When trigonal ordered Ge0.2Si0.8C (space group P3m1, No. 156) is calculated with PBE, the directional harmonic mean hole mass ⟨1/m_h*⟩⁻¹ is 0.559 mₑ, the polycrystalline shear modulus in the Voigt-Reuss-Hill approximation is 176.5 GPa, the E_Hill is 411.3 GPa, the C11 is 468.0 GPa and the C12 is 95.59 GPa.

We ran r2SCAN+rVV10 on monoclinic RuO4 (ruthenium tetroxide) (space group C2/c, No. 15) (under an applied pressure of 4 GPa) and found that its directional harmonic mean hole mass ⟨1/m_h*⟩⁻¹ is 1.674 mₑ.

When trigonal SrBa2F6 (space group P-3m1, No. 164) is calculated with r²SCAN (remark: doubtful), the directional harmonic mean hole mass ⟨1/m_h*⟩⁻¹ is 5.834 mₑ.

We ran LDA (VWN) on orthorhombic LaGaO3 (lanthanum gallate) (space group Imma, No. 74) (remark: doubtful) and found that its directional harmonic mean hole mass ⟨1/m_h*⟩⁻¹ is 1.531 mₑ.

We ran LDA on hexagonal Mg2ZnO3 (space group P-6m2, No. 187) (-0.5% (0001) biaxial strain) and found that its directional harmonic mean hole mass ⟨1/m_h*⟩⁻¹ is 1.620 mₑ.

When monoclinic MnZnS2 (space group Cm, No. 8) is calculated with r2SCAN+rVV10 (remark: doubtful), the directional harmonic mean hole mass ⟨1/m_h*⟩⁻¹ is 0.794 mₑ.

We ran PBEsol on alpha-sodium hydroxide (+4.5% (001) biaxial strain) (remark: doubtful) and found that its directional harmonic mean hole mass ⟨1/m_h*⟩⁻¹ is 1.324 mₑ.

When Pb2SnTiO6 (space group R3m) is calculated with r2SCAN+rVV10, the directional harmonic mean hole mass ⟨1/m_h*⟩⁻¹ is 0.766 mₑ.